| Compound | Symmetry | Theory | Bulk modulus B [GPa] |
|---|---|---|---|
| AlGaBeTe4 | I-4, No. 82 | DFT-r2SCAN | 38 |
| Fe2O(PO4) | Pnma | r2SCAN+U | 139 |
| PaCaF6 | P321, No. 150 | DFT-r2SCAN | 86 |
| ZrTi2N4 | Cmcm | DFT-r2SCAN | 260 |
| ThNiAg | Cmcm | DFT-r2SCAN | 100 |
| Sn4TeS3 | Pm | r2SCAN+rVV10 | 31 |
| Sn4RuMg | I4/mcm, No. 140 | DFT-PBEsol | 85 |
| PtFe2 | I4/mmm, No. 139 | DFT-r2SCAN | 197 |
| Pt6CoMgO12 | Pmmm, No. 47 | r2SCAN+U | 216 |
| FeNi2SbO6 | R3, No. 146 | r2SCAN+U | 199 |
| VCuSbO6 | Pc, No. 7 | r2SCAN+U | 165 |
| chalcopyrite-ordered Ga2SbAs | - | r2SCAN+rVV10 | 64 |
| CeIrGe3 | I4mm | DFT-r2SCAN | 111 |
| TbSF | P4/nmm, No. 129 | DFT-r2SCAN | 117 |
| GdCo12B6 | R-3m | DFT-r2SCAN | 217 |
| Ni3YSi2 | Imma, No. 74 | DFT-r2SCAN | 162 |